Task: estimate the r²SCAN result for the (0001) surface of VSn2 (P6422) (12.1 Å film) (remark: doubtful).
Answer: magnetic moment 0.55 μB per atom

Q: What does HSE06 give for the (110) surface of Mn3Fe3Ni4 (P4/mmm) (6.9 Å film)?
A: The magnetic moment is 2.41 μB per atom.

Q: What does r²SCAN give for a (11$\bar{2}$0)-oriented surface of Ag1 Au2 Co1 In1 (P3m1) (d$_{slab}$ = 4.3 Å)?
A: The magnetic moment is 0.37 μB per atom.

Task: estimate the MS-B86bl result for Al1 Mn1 Ru1 Ti1 (F$\bar{4}$3m).
Answer: magnetic moment 0.50 μB per atom

Q: What does HSE06 give for Co1 Mn1 Ni8 Pt4 (P$\bar{1}$) (remark: doubtful: the run may have ended in a false, metastable or unconverged electronic or spin state)?
A: The magnetic moment is 1.01 μB per atom.

Task: estimate the HSE06 result for CaLa2RhS2O4 (P-1).
Answer: magnetic moment 0.10 μB per atom

Task: estimate the PBEsol result for Co8 Si1 (I4/mmm).
Answer: magnetic moment 1.21 μB per atom

Q: What does HSE06 give for Cs4 Ir1 O2 S2 (P$\bar{1}$)?
A: The magnetic moment is 0.11 μB per atom.

Task: estimate the BEEF-vdW result for a (100)-oriented surface of Fe1 Mo1 Ni1 Pt1 (I$\bar{4}$m2) (d$_{slab}$ = 7.2 Å) (remark: doubtful).
Answer: magnetic moment 0.54 μB per atom

Q: What does LDA+U give for plutonium tribromide (Cmcm)?
A: The magnetic moment is 1.25 μB per atom.

Task: estimate the LDA result for the (110) surface of WMn2Ga (Fm-3m) (8.3 Å film).
Answer: magnetic moment 0.46 μB per atom

Task: estimate the r2SCAN+D3(BJ)-ATM result for a (110)-oriented surface of Br6 K2 V1 (C2/m) (d$_{slab}$ = 11.7 Å).
Answer: magnetic moment 0.11 μB per atom

Task: estimate the rMS-RPBEl result for Fe1 Rh4 Si2 (R$\bar{3}$m).
Answer: magnetic moment 0.58 μB per atom

Task: estimate the PBEsol result for Co1 Si2 Ti1 Zr1 (F222) (remark: doubtful: it relaxed to a cell whose proportions differ from the given one's by over 8%).
Answer: magnetic moment 0.18 μB per atom

Task: estimate the v2-sregTM result for Ge2 Ru2 Sm1 (I4/mmm).
Answer: magnetic moment 1.13 μB per atom

Q: What does r²SCAN give for Cr2 Hf3 Ir2 Ti1 (I4mm) (remark: doubtful)?
A: The magnetic moment is 0.23 μB per atom.

Q: What does PBEsol give for the (110) surface of FeRh2Al3 (P4/mmm) (4.1 Å film)?
A: The magnetic moment is 0.38 μB per atom.

Q: What does r²SCAN give for a (10$\bar{1}$0)-oriented surface of Fe3 P1 W2 (P6$_3$/mmc) (d$_{slab}$ = 8.2 Å)?
A: The magnetic moment is 1.16 μB per atom.

Q: What does r²SCAN give for the (100) surface of SrCo2PAs (I4mm) (7.6 Å film)?
A: The magnetic moment is 0.08 μB per atom.

Q: What does PBEsol give for a (010)-oriented surface of Co7 Rh3 (Amm2) (d$_{slab}$ = 12.8 Å)?
A: The magnetic moment is 1.44 μB per atom.

Task: estimate the r²SCAN result for a (010)-oriented surface of nickel tungstate (P2/c) (d$_{slab}$ = 11.2 Å) (remark: not the ground state).
Answer: magnetic moment 0.33 μB per atom

Task: estimate the mBEEF result for SrRuTeO6 (P312).
Answer: magnetic moment 0.22 μB per atom

Q: What does PBEsol give for a (110)-oriented surface of Fe1 Ga4 Rh5 (P4/mmm) (d$_{slab}$ = 6.3 Å)?
A: The magnetic moment is 0.41 μB per atom.

Task: estimate the HSE03 result for a (100)-oriented surface of ThCr2Si2-type RbCo$_2$Se$_2$ (d$_{slab}$ = 7.6 Å).
Answer: magnetic moment 1.00 μB per atom

Q: What does PBEsol give for a (001) slab of Cr1 Pd4 (~8 Å thick, outermost Cr replaced by V) (remark: doubtful)?
A: The magnetic moment is 0.31 μB per atom.

Task: estimate the r2SCAN+D3(BJ) result for a sheet of Fe3GeTe2 (P63/mmc) (1 layer).
Answer: magnetic moment 1.18 μB per atom

Q: What does r²SCAN give for Fe5 Ti4 V1 (P4/mmm) (remark: doubtful)?
A: The magnetic moment is 0.27 μB per atom.

Q: What does PBEsol give for Co1 Ni1 Pt2 (R$\bar{3}$m)?
A: The magnetic moment is 0.78 μB per atom.

Task: estimate the PBEsol result for a (010) film of Mn2Ag2AlS6 (about 10 Å thick (on the ordered crystal's own axes)).
Answer: magnetic moment 0.56 μB per atom

Task: estimate the PBEsol result for a (10$\bar{1}$0)-oriented surface of Cs2 I6 U1 (P$\bar{3}$m1) (d$_{slab}$ = 14.3 Å).
Answer: magnetic moment 0.22 μB per atom

Q: What does r²SCAN give for a (11$\bar{2}$0)-oriented surface of Al1 Co1 Cu5 (R3m) (d$_{slab}$ = 5.1 Å)?
A: The magnetic moment is 0.28 μB per atom.

Q: What does r²SCAN give for a (001)-oriented surface of Co1 Ni1 Pd1 (C2/m) (d$_{slab}$ = 10.1 Å)?
A: The magnetic moment is 1.03 μB per atom.